PbSe2 (space group I4/mcm), point defect Mn_Pb, 1/8 substitution | DFT (LDA) | net spin moment of the cell: 5 μB | largest spin moment on one atom: 4.178 μB
Mg2HfSnO6 (space group R3), neutral Mg vacancy (site 1 of 2), 40-atom cell | optB88-vdW | net spin moment of the cell: 2 μB | largest spin moment on one atom: 0.229 μB